Calculated properties

Measurements on unstrained TiO2 (anatase, I41/amd) find a hole mass of 0.8 m_e. Within GGA-PBEsol, brookite titanium(IV) oxide (+1.8% shear, axes [001] and [100]) is found to have a hole mass (harmonic mean over directions) of 1.462 m_e, an energy relative to the unstrained cell of 1.119 meV/atom and a shear stress of 1.877 GPa.
Al4 Cu2 Nb1 W1 (C222) (C222 site ordering) was studied in PET-OMAD-S (machine-learned potential), where its transverse speed of sound in a polycrystal equals 2.940 km/s and its elastic Debye temperature equals 401.8 K.